Computed values

[PET-OMAD-S (machine-learned potential)] MgHg3S2Se2 in Fmm2: formation enthalpy = -0.5 eV/atom
[DFT-HSE06] triclinic Ag4Tl4S6TeSe in P1 (remark: doubtful: it includes the strain energy of another functional's geometry): formation enthalpy = -0.2 eV/atom
[DFT-PBEsol] rhombohedral PtGa2SnO6 (platinum gallium tin oxide) in R3: formation enthalpy = -1.2 eV/atom
[DFT-PBEsol] tetragonal RhPt5Ag4 intermetallic in P4/mmm: formation enthalpy = 0.0 eV/atom
[DFT-PBEsol] cubic PbNiO3 (lead nickel oxide) in Pm-3m: formation enthalpy = -0.8 eV/atom
[OFR2] orthorhombic NiAgCuAl intermetallic in Pmmm: formation enthalpy = -0.1 eV/atom
[SevenNet-l3i5 (machine-learned potential)] orthorhombic Pt3Ag5 intermetallic in Cmmm: formation enthalpy = 0.0 eV/atom
[vdW-DF-cx] rhombohedral LaFBr2 in R3m: formation enthalpy = -3.0 eV/atom
[DFT-PBEsol] rhombohedral Ca4N2HBr in R-3m: formation enthalpy = -1.2 eV/atom
[DFT (LDA)] Mn2PtPdNi4 in Pmm2 (remark: doubtful: it includes the strain energy of another functional's geometry): formation enthalpy = 0.0 eV/atom
[TM] hexagonal LaCuGe (lanthanum copper germanide) in P63/mmc (remark: doubtful: it includes the strain energy of another functional's geometry): formation enthalpy = -0.7 eV/atom
[DFT (LDA)] orthorhombic MnPt2Al intermetallic in Cmmm (remark: not the ground state): formation enthalpy = -0.6 eV/atom